Calculated properties

hydroxylated alpha-Al2O3 (0001) surface with 15.3 bridging OH groups per square nanometre, reaction O-H* + Ga2Cl6 → O-Ga2Cl5* + HCl (first ligand exchange), surface supercell of 1.37 nm² / HSE06-D3(BJ)//r2SCAN+rVV10 (remark: r2SCAN+rVV10 missed its lab check on barriers; a barrierless path may exist; a higher saddle may lie on the way; other bonds change too) / backward barrier from the adsorbed products 0.56 eV
TaN (tantalum(III) nitride) (space group P-62m), Al dissolved, rich limits from the elemental reference phases or the onset of spontaneous vacancy formation, neglecting secondary compound phases / optB86b-vdW on r2SCAN geometries (remark: not checked against measurements; may not be converged with the cell's size; this route is in doubt) / Ta-rich equilibrium activation enthalpy of interstitial diffusion, with its most stable site as the zero of energy 8.19 eV / N-rich equilibrium activation enthalpy of interstitial diffusion, with its most stable site as the zero of energy 10.87 eV
H_i near the Al2O3/GaAs(001) interface with As termination, 2.4 Å into the GaAs from interface 2, the lower As-terminated (001) face of GaAs against Al2O3, bonded to 1 As at charge +1, bonded to 1 Ga at charge -1 / HSE06 (remark: one site in one model; one charge is only metastable; its depth differs with its charge; this method missed its lab check; includes rebonding) / vertical charge transition level above the GaAs VBM (charge 0 → +1) 0.39 eV / lattice relaxation energy following the vertical 0 → +1 transition 1.75 eV / offset ΔQ of the potential energy minima in the configuration coordinate diagram, +1/0 11.9 amu^½ Å
gas-phase reaction CH2CCHNH2 → CHCCHNH + H2 / r2SCAN-D4//PBE0-D3(BJ) (remark: not checked against measurements) / ΔH_rxn at 298 K 136.9 kJ/mol
AlN(10-10), with one NH2 on each top Al and one H on each top N, Al atom (bonded to 3 C, and to N of the surface) of intact adsorbed AlMe3, coverage 1.08 per nm² / r2SCAN ΔSCF on r2SCAN+rVV10 geometries (remark: not checked against measurements) / binding-energy shift ΔEB of the Al 2p3/2 level relative to Al with 3 C neighbors in gaseous Me3Al -3.09 eV / ΔEIS(Al 2p3/2) relative to Al bonded to 3 C in gaseous AlMe3 -1.73 eV / ΔBE_FS of Al 2p3/2 relative to Al bonded to 3 C in gaseous TMA -1.36 eV
substitutional As on Si sites at the WSi2(110)/TiN(111) interface (tetragonal WSi2, Ti-terminated TiN), most open Si site, solute density 1/0.71 nm⁻², coincidence cell 4:9, twist 0.2°, ε(TiN) = 1.2%, 0.4% / r2SCAN (remark: not checked against measurements; an idealized interface, with no sites tried inside the TiN) / solute segregation energy, referenced to a substitutional site in bulk WSi2 (negative values favour segregation) -0.46 eV
α-quartz germanium oxide (space group P3121), Pt atom occupying a Ge lattice site / HSE06 / shortest Pt–O bond length, q = +1 1.83 Å / off-center displacement of Pt (charge state +1) 0.26 Å / shortest Pt–O bond length, q = 0 1.91 Å / off-center displacement of Pt (charge state 0) 0.14 Å / shortest Pt–O bond length, q = -1 1.95 Å / off-center displacement of Pt (charge state -1) 0.20 Å
amorphous indium-zinc oxide (1:3 In:Zn), O atom (neighbours Zn at 1.92 Å (which has 4 O), Zn at 1.93 Å (4 O), In at 2.06 Å (5 O), Zn at 2.32 Å (4 O); 3.52 Å from the defect) at an O vacancy (charge +2; the missing O was bonded to 2 In and 1 Zn; nearest metals In at 2.4 Å, In at 2.4 Å, Zn at 2.7 Å, Zn at 3.0 Å and Zn at 3.4 Å) / r2SCAN with half a core hole (remark: such values missed their lab check; a learned potential made the glass) / O K-edge NEXAFS onset shift referenced to the same atom without the defect -0.13 eV / E_centroid(with defect) − E_centroid(without defect) for the same atom's O K-edge absorption 0.04 eV
silyl-transfer reaction MoOF4 + Si2Cl6 → MoO(SiCl3)F3 + SiCl3F in the gas phase / PBE0-D3(BJ)//ωB97X-D3(BJ) (remark: not checked against measurements) / activation enthalpy ΔH‡ at 298 K for the singlet pathway from isolated reactants 146.4 kJ/mol
adsorbed Cr monomer at a type-B step (triangular microfacet) on Rh(111) / RPBE (remark: the same calculation in r2SCAN+rVV10 missed its lab check on metal adatoms) / adsorption energy at the base of the step, with respect to an isolated atom (negative means binding) -3.349 eV
ZrO2:Sn (Pca2₁, Sn on 6.25% of cation sites), (001) growth plane, +2% biaxial strain, disorder represented by a single quasi-random Zr30Sn2O64 supercell / r2SCAN+rVV10 / ρ 5.939 g/cm³ / effective IR-active phonon frequency 285 cm-1
reaction H2* + Cl* → HCl* + H* on Si-terminated Mo5Si3(110) / rev-vdW-DF2 (remark: not checked against measurements) / reaction energy for separately adsorbed reactants and products 0.90 eV
a single N adatom on Mo(211) / transition-state theory on r2SCAN+rVV10 (remark: this method missed its lab check on barriers; the slab's magnetism may be an artefact) / rate constant k_hop(25 °C) per path, easiest direction 100 s⁻¹ / rate constant k_hop(100 °C) per path, easiest direction 16000 s⁻¹ / rate constant k_hop(250 °C) per path, easiest direction 5.4e+06 s⁻¹ / rate constant k_hop(400 °C) per path, easiest direction 1.3e+08 s⁻¹
amorphous Ga-Zn oxide (Ga:Zn = 2:1), Zn atom (bonded to 3 O; to 4 O without the defect; 2.70 Å from the defect) at an O vacancy with one H 2.0 Å away (charge -1; as H on metal; the missing O was bonded to 2 Ga and 2 Zn; the metals nearest to the vacant site are Ga at 1.5 Å, Zn at 1.6 Å, Ga at 2.0 Å, Zn at 2.7 Å and Zn at 2.8 Å) / HSE06 on r2SCAN geometries (remark: such values missed their lab check; a learned potential made the glass; metals trap two of the electrons) / ⁶⁷Zn quadrupolar coupling constant C_Q 55.6 MHz
amorphous indium-zinc oxide (1:5 In:Zn), O atom (bonded to 1 In and 3 Zn at 2.01 to 2.19 Å), no defects, quench #4 / r2SCAN (remark: such values missed their lab check; a learned potential made the glass) / ¹⁷O quadrupole coupling C_Q (eQV_zz/h) -4.07 MHz / asymmetry ηQ of the quadrupole coupling tensor 0.26
intermediate in the aqueous oxidation of the Si-Ge bond of SiH3-GeH3 (a cluster model of SiGe) by H2O2 with F⁻, 3 further explicit waters, etchant at 1 mol/L, its parts already together, multistep oxidation; at this point: adduct / B3LYP-D4/C-PCM / distance between the central Si and the leaving Ge 2.526 Å / new-bond length d(Si–O) 1.913 Å / angle of the new bond relative to the bond to the leaving group 175 deg
clean Ni(111), surface Ni atom (bonded to 9 Ni, and to C of the adsorbate; 0.1 Å above the adsorbate-free surface's top heavy atom) beside the adsorbed product of the step ZnEt2 → ZnEt* + Et*, adsorbed at an areal density of 1.20/nm² / PBEsol ΔSCF on r2SCAN+rVV10 geometries (remark: its lab check passed, but had no case like this; the product may have lower forms; about the mean of a spin-split line) / Ni 2p3/2 CLS relative to the substrate component -0.07 eV
the reaction Ti(CH2)(CH3)Cp2* → Ti(CH3)Cp2* + CH2* on Si/Ti-terminated Ti5Si3(0001) / harmonic transition-state theory on RPBE//rev-vdW-DF2 (remark: the program warned about an electronic state; an adsorbate's ring lies on the surface, and has nearly left its metal; the barrier may be far too high, as the path may not begin at the reactant's lowest pose) / base-10 logarithm of the per-site reverse rate constant in s⁻¹ at 300 °C and unit coverages -6.5
SiO2 on Si3N4, O atom (bonded to 2 Si at 1.60 to 1.61 Å with an angle of 130°; 5.0 Å from the defect's centre; 1.5 Å into the amorphous SiO2 from the interface) at an O vacancy (charge 0; 5.1 Å into the amorphous SiO2 from the interface) in a stack / r2SCAN ΔSCF on HSE06 geometries (remark: atoms' shifts narrowly missed their lab check; one small model of the interface) / ΔBE(O 1s) vs. the interior mean of defect-free amorphous SiO2 -0.17 eV
the aqueous oxidation of the Ge-Ge bond of GeH-Ge at a corner of a ten-atom cage cut from germanium and capped with H, as on a (111) face (a cluster model of germanium) by HO2⁻, 3 further explicit waters, etchant at 1 mol/L, multistep oxidation / ωB97M-V/C-PCM//B3LYP-D4 (remark: this method missed its lab check; ωB97M-V's barriers for Ge and SiGe are far above those from measured etch rates) / Gibbs free energy barrier at 25 °C (largest rise from the reactants or any preceding minimum) 107.9 kJ/mol / log10 of the pseudo-first-order Eyring rate constant per bond in s⁻¹ at 25 °C and 1 mol/L etchant -6.1
intergranular diffusion of W along the Σ5 (210)[001] symmetrical tilt boundary in fcc Ir / PBEsol (remark: the same calculation in r2SCAN missed its lab check) / ΔE for moving the solute from its most stable bulk Ir site to the segregation site (negative = downhill) -0.12 eV
cubic Y2O3 (space group Ia-3), Ge on Y's site next to interstitial H, in its lowest form at each charge / DD-r2SCAN (remark: the pair may not be bound; not checked against measurements) / relaxation volume ΔV_rel of the -2 charge state, Fermi energy at the valence band edge 10.7 Å³ / charge-state -2 relaxation volume, Fermi level pinned to the conduction band edge 1.3 Å³ / minimum dE_f/dε over defect orientations for biaxial tensile strain in the (001) plane, q = -2, EF at the VBM -129 meV/% / upper bound over defect orientations of the formation energy change per unit tensile biaxial strain in the (001) plane, charge -2, Fermi level at VBM -82 meV/% / strain derivative of the defect formation energy for uniaxial stress along [110] (tensile strain positive), charge state -2, EF at the VBM, minimum over defect orientations -82 meV/% / max. dE_f/dε over orientations (uniaxial stress ∥ [110], tensile ε > 0, q = -2, EF = E_VBM) 15 meV/%
GeS2 in the amorphous state, one Kr atom, at one cell's bottleneck, in a ring of 12 Ge and 12 S atoms, centred 2.74 Å from the nearest atom of the undisturbed glass, closest contact Kr to S 3.21 Å, at the transition state / r2SCAN+rVV10 (remark: a learned potential made the glass) / net Bader charge of the krypton atom -0.01 e / maximum host-atom displacement 0.55 Å / glass strain energy 0.28 eV
adsorbed SiHCl3 on the Ni-terminated δ-phase Ni2Si(100) slab (lattice parameters b < a < c) with a preadsorbed CH2CHCH2 coverage of 2.9 nm⁻², A = 1.05 nm² / optB88-vdW//rev-vdW-DF2 (remark: the same calculation in rev-vdW-DF2 missed its lab check on clean surfaces; the layer rearranges into a higher form than its reference, and a lower one may exist; a pose with a barely broken bond is lower; an adsorbed state may be short-lived) / E_ads (negative if bound) -0.74 eV
gas-phase protolysis Rh(hfac)(CO)2 + (CH3)2NNH2 → Rh(CH3N(CH3)NH)(CO)2 + Hhfac, Hhfac: hexafluoroacetylacetone (enol), hfac: hexafluoroacetylacetonate / ωB97M-V//ωB97X-D3(BJ) (remark: this method missed its lab check on transition metals' reaction enthalpies) / heat of reaction ΔH at 298 K 73.8 kJ/mol / ΔG of reaction at 100 °C and 1 bar 67.5 kJ/mol / ΔG of reaction at 200 °C and 1 bar 65.8 kJ/mol / ΔG of reaction at 300 °C and 1 bar 64.0 kJ/mol / ΔG of reaction at 400 °C and 1 bar 62.1 kJ/mol
gaseous SnOBr, name: bromooxotin / G0W0@ωB97X-D3(BJ)//ωB97X-D3(BJ) (remark: not checked against measurements) / vertical ionization energy from occupied level 7 (counted from the HOMO, degenerate levels as one) 12.1 eV / vertical ionization energy from occupied level 8 (counted from the HOMO, degenerate levels as one) 12.3 eV / vertical ionization energy from occupied level 9 (counted from the HOMO, degenerate levels as one) 12.5 eV / vertical ionization energy from occupied level 10 (counted from the HOMO, degenerate levels as one) 14.1 eV / vertical ionization energy from occupied level 11 (counted from the HOMO, degenerate levels as one) 15.5 eV / vertical ionization energy from occupied level 12 (counted from the HOMO, degenerate levels as one) 15.8 eV
SiO2 (amorphous, ordinary density, from bond switching), reaction Si-O + HBr → Si-Br + H-O of one molecule with one Si-O bond, site-averaged over 3 representative bonds / PBE0-D3(BJ) on r2SCAN+rVV10 geometries (remark: the same calculation in r2SCAN+rVV10 missed its lab check on reaction energies; the glass is a bond-switching model; at some sites the attacked bond doesn't fully break) / reaction energy ΔE referenced to the isolated molecule and the bare glass, negative if favorable 1.41 eV
WO3 in the amorphous state, reaction W-O + HCl → W-Cl + H-O of one molecule with one W-O bond, at one 1.69 Å bond picked as typical, with the attacked W bonded to 5 O, and the leaving O to 1 W, with the molecule beside it, before it reacts / r2SCAN+rVV10 (remark: a learned potential made the glass; its cells are open ones, with large voids) / W–O distance for the scissile bond (attacked to departing atom) 1.69 Å / d(W–Cl) between the attacked atom and the Cl from the molecule 4.25 Å / distance between the Cl of the molecule and the transferred H 1.29 Å / separation between the departing oxygen and the hydrogen being transferred 4.33 Å
bare m-HfO2(-111) surface, surface Hf atom (bonded to 6 O, and to F of the adsorbate; 1.4 Å below the adsorbate-free surface's top heavy atom; one of 2 alike) beside intact adsorbed SiF4, adsorbed at an areal density of 0.76/nm² / r2SCAN ΔSCF on r2SCAN+rVV10 geometries (remark: its lab check passed, but had no case like this; at best metastable, as a reacted form is lower; less sure for a transition metal in a compound) / Hf 4f7/2 CLS relative to the substrate component 0.23 eV / Hf 4f7/2 CLS in the initial-state approximation, relative to the substrate peak 0.12 eV / Hf 4f7/2 final-state shift vs. the substrate line 0.11 eV
Ga(OH)2(H2O)-AsH2 + Cl2 reaction in water (Ga–As bond oxidation, cluster model of GaAs), stepwise oxidation mechanism, 3 additional explicit waters, etchant concentration 1 mol/L / LC-ωPBE-D3(BJ)/SMD//B3LYP-D4 (remark: this method missed its lab check; rough, as its top isn't a saddle; the metal has fewer neighbors than in many solids, so may react far more easily than its film; the metal may hold too few waters; ωB97M-V's barriers on metals are below measured ones) / Gibbs free energy barrier at 25 °C (largest rise from the reactants or any preceding minimum) 9.4 kJ/mol / log10 of the pseudo-first-order Eyring rate constant per bond in s⁻¹ at 25 °C and 1 mol/L etchant 11.1
amorphous indium-gallium oxide (2:1 In:Ga), O atom (bonded to 2 In and 2 Ga at 1.93 to 2.46 Å), no defects, quench #6 / r2SCAN (remark: such values missed their lab check; a learned potential made the glass) / ¹⁷O quadrupole coupling C_Q (eQV_zz/h) -4.42 MHz / asymmetry ηQ of the quadrupole coupling tensor 0.58
O-enriched TiN(001)/monoclinic ZrO2(010)/TiN(001) heterostructure (O excess of 5.5 nm⁻²), Ti atom (bonded to 1 H at 1.75 Å and 6 N at 2.12 to 2.27 Å; bonded to the added H; 4.3 Å into the electrode from the electrode's outer plane) at interstitial H (3.3 Å into the electrode from the electrode's outer plane) in a stack / r2SCAN ΔSCF (remark: atoms' shifts narrowly missed their lab check; one small model of the interface; a lower structure may be missing) / Ti 2p3/2 core-electron binding energy (CEBE) from the Fermi level, with one-line calibration to experiment 455.03 eV / Ti 2p XPS chemical shift from the mean line of the electrode interior in the defect-free stack -0.01 eV